Calculated properties

Within r2SCAN, the (100) surface of Rh8Cu in I4/mmm (8.0 Å film) is found to have an average DOS within approximately ±0.2 eV of the Fermi level of 1.596 states/eV per atom.
Hf3Ag2 in #139 was studied in HSE06, where its average DOS within approximately ±0.4 eV of the Fermi level equals 0.712 states/eV per atom.
Within optB86b-vdW, a neutral Ru vacancy (V(Ru)) in RuIr7 in #225 (32-atom cell) is found to have an average DOS within approximately ±0.4 eV of the Fermi level of 0.937 states/eV per atom.
A (1 1 0) slab of BaMgH4 in #63 (11.8 Å film) was studied in r²SCAN+SOC, where its E_vac − E_VBM equals 3.5 eV.